First-principles data

| Compound | Case | Method | Remark | Result |
|---|---|---|---|---|
| ZnO (P63mc) with As on 1.39% of the Zn sites (5.9×10²⁰ cm⁻³) | periodic array of neutral dopants, at the undoped r2SCAN lattice, site symmetry m, no spin-orbit coupling | TASK on r2SCAN geometries | not checked against measurements; another form is close in energy, and other methods may prefer it | Fermi level position above the CBM 0.716 eV |
| cubic BN | defect pair of H at an interstitial site and a B monovacancy, charge -1, spin 1/2, about Cs symmetry, nucleus: B with 4 N at 1.49 to 1.60 Å, 3.06 Å from the atom with the most spin, mean of 2 alike | r2SCAN on HSE06 geometries | in a test radical the isotropic part was over 25% off the all-electron value | isotropic hyperfine parameter a for ¹¹B -4.22 MHz; axial part b of the boron-11 hyperfine tensor (where A∥ = a + 2b) 0.61 MHz |
| non-crystalline In-Ga oxide of metal composition In:Ga = 1:2 | O atom (bonded to 2 In and 2 Ga; 3.43 Å from the defect) at interstitial H (charge -1; as a hydroxyl; nearest metals Ga at 2.5 Å, Ga at 2.6 Å, In at 2.7 Å, In at 3.2 Å and Ga at 3.2 Å) | r²SCAN | not checked against measurements; a learned potential made the glass; metals trap two of the electrons, and in HSE06 such forms are almost never as stable as charge +1; without the cell's charged background, about 0.2 eV higher per unit of positive charge; with the core hole its sign may differ | O 1s binding energy shift without final-state effects, relative to the O average in the defect-free film 0.41 eV; initial-state O 1s core-level shift (CLS) from the same atom's binding energy in the pristine structure -0.23 eV |
| amorphous InGaZnO_x (In/Ga/Zn molar ratio 1/1/2) | O atom (bonded to 2 In and 2 Zn; 2.74 Å from the defect) at an O vacancy holding one H (charge -1; as H on metal; the missing O was bonded to 1 In, 1 Ga and 2 Zn; nearest metals In at 1.6 Å, Ga at 1.6 Å, Zn at 2.5 Å, Ga at 2.9 Å and Zn at 2.9 Å) | HSE06 on r2SCAN geometries | such values missed their lab check; a learned potential made the glass; metals trap two of the electrons, and in HSE06 such forms are almost never as stable as charge +1 | NQCC C_Q for ¹⁷O 1.58 MHz |
| bare, unpassivated (1̄11) surface of the monoclinic polymorph of HfO₂ | surface Hf atom (bonded to 6 O, and to F of the adsorbate; 1.2 Å below the adsorbate-free surface's top heavy atom) beside intact adsorbed hexafluorobutadiene, adsorbed at an areal density of 0.76/nm² | PBEsol ΔSCF on r2SCAN+rVV10 geometries | its lab check passed, but had no case like this; its calibration, in a metal, may not carry over; at best metastable, as a reacted form is lower; less sure for a transition metal in a compound | Hf 4f7/2 core-level binding energy (CLBE, from the surface's pre-adsorption vacuum level, aligned to one measured peak) 21.54 eV |
| gaseous Mo(CH2CHCH2)3(SiH3) | - | ωB97X-D3(BJ) | - | magnitude of the dipole moment 2.36 D |
| gaseous RuCp(allyl) | name: (allyl)(cyclopentadienyl)ruthenium | G0W0@ωB97X-D3(BJ)//ωB97X-D3(BJ) | not checked against measurements | binding energy of occupied level 7, counted from the highest, with levels of like energy grouped 10.8 eV; binding energy of occupied level 8, counted from the highest, with levels of like energy grouped 13.0 eV; binding energy of occupied level 9, counted from the highest, with levels of like energy grouped 13.2 eV; binding energy of occupied level 10, counted from the highest, with levels of like energy grouped 13.2 eV; binding energy of occupied level 11, counted from the highest, with levels of like energy grouped 14.1 eV; binding energy of occupied level 12, counted from the highest, with levels of like energy grouped 16.0 eV |
| clean Pt(111) | N atom (bonded to 3 Pt of the surface) of adsorbed atomic N, adsorbed at an areal density of 0.94/nm² | r2SCAN ΔSCF on r2SCAN+rVV10 geometries | not checked against measurements | XPS chemical shift of N 1s vs. N bonded to 3 H in NH₃(g) (adsorbate-free surface work function added) -2.32 eV; nitrogen 1s chemical shift (initial-state part, relative to nitrogen bonded to 3 H in NH₃ vapour, after adding the work function of the surface without adsorbates) 3.80 eV; final-state (FS) term of the N 1s CLS (ref. N bound to 3 H in NH₃ gas, adsorbate-free surface WF added) -6.12 eV |
| non-crystalline In-Ga oxide of metal composition In:Ga = 1:5 | O atom (bonded to 1 In and 2 Ga; 3.73 Å from the defect) at interstitial H (charge +1; as a hydroxyl; nearest metals Ga at 2.4 Å, Ga at 2.6 Å, Ga at 2.9 Å, Ga at 2.9 Å and In at 3.1 Å) | LAK on r2SCAN geometries | such values missed their lab check; a learned potential made the glass; includes a lasting rearrangement of the glass | NQCC C_Q for ¹⁷O -3.98 MHz |
| clean Ni(111) | ordered monolayer of the alkyne C10H18 (R-C≡CH → RCC* + ½ H2, R = octyl), 3.85 molecules/nm², 1 per cell | rev-vdW-DF2 | - | number of gauche defects in the tails 0 per cell; average number of bonds to the surface 5 per molecule; avg. bond length, adsorbate C to substrate Ni 1.93 Å |
| reaction Mo(N(CH3)2)2N* → Mo(N(CH3)2)2* + N* on Mo/N-terminated β-Mo2N(001) | - | rev-vdW-DF2 | this method missed its lab check | activation barrier relative to the adsorbed reactant 1.53 eV |
| amorphous InGaZnO4 of low density (5.53 g/cm³) | H on metal at interstitial H (charge -1) | r²SCAN | such values missed their lab check, which had only other elements; a learned potential made the glass; some sites include a lasting rearrangement of the glass; most sites probably have a lower form | absolute ²H quadrupole coupling constant C_Q, averaged over 32 sites 0.058 MHz; lower end of the range of ²H C_Q magnitudes at 32 sites 0.028 MHz; highest absolute value of C_Q(²H) across 32 sites 0.086 MHz; variability (1 SD) in the magnitude of the ²H QCC (C_Q) across 32 sites 0.017 MHz; mean ²H abs(C_Q), 4 sites bonded to 1 Ga 0.082 MHz |
| cubic CaF₂ | interstitial Ag (Agᵢ) diffusion, path: the lowest for long-range travel, charge 0 | r²SCAN | the supercell may bias an open shell's anisotropy; not checked against measurements | energy barrier to migration with the cell volume changed hydrostatically by -1.5% 0.958 eV; energy barrier to migration with the cell volume changed hydrostatically by +1.5% 0.960 eV; migration energy at -2% biaxial strain in the (001) plane for the most favorable orientation 0.907 eV; lowest migration barrier over all orientations with uniaxial stress along [110] giving -1% strain 0.921 eV; lowest migration barrier over all orientations with uniaxial stress along [110] giving +1% strain 0.921 eV |
| gas-phase reaction Si(CH₃)₂(N(CH₃)₂)(NH₂) + NH₃ = Si(CH₃)(N(CH₃)₂)(NH₂)₂ + CH₄ | - | PBE0-D3(BJ)//ωB97X-D3(BJ) | the same calculation in ωB97M-V missed its lab check on activation energies | enthalpic barrier at 298 K from infinitely separated reactants along the singlet reaction path 184.6 kJ mol⁻¹ |
| gas-phase reaction CoCl₂ + CH₃OH → Co(CH₃O)Cl + HCl | - | ωB97X-D3(BJ) | - | internuclear separation of the reacting Co–Cl bond in the first reactant 2.09 Å; Co–Cl Mayer bond order in the first reactant (reacting bond) 1.13; Hirshfeld charge of Co in the first reactant 0.44 e; second reactant's reacting H–O bond length 0.96 Å; MBO(H–O) for the reacting bond in the second reactant 0.98 |
| reaction Mo(N(CH3)2)4* → Mo(CH3NCH2)(N(CH3)2)3* + H* on Mo(321) precovered with 3.0 N(CH3)2 per nm² | simulation cell of 1.67 nm² in the surface plane | rev-vdW-DF2 | - | stretched C-H bond length in the TS geometry (bond breaking) 1.48 Å; abs(ν_imag) at the TS, rigid slab 951 cm-1; total net Bader charge of the adsorbed species in the TS geometry -1.20 e; ΔE_ZPE‡ for the forward reaction -0.16 eV |